First-principles data

Formula & Symmetry & System & Functional & Frequency below which phonons contribute 50% of κL in 100 nm grains [1/cm] & Frequency below which phonons contribute 90% of κL in 100 nm grains [1/cm] \\
\hline
AgZnAsS3 & Cc, No. 9 & T = 300 K & r2SCAN meta-GGA & 34 & 129 \\